compound & symmetry & functional & result \\
\hline
Er-Tm-Ir compound ErTmIr2 & Fm-3m & DFT-r2SCAN & formation energy from the elements -1.01 eV per atom \\
(01-11)-oriented alpha-Ta2C surface & - & DFT-PBE & E_vac − E_F 4.40 eV \\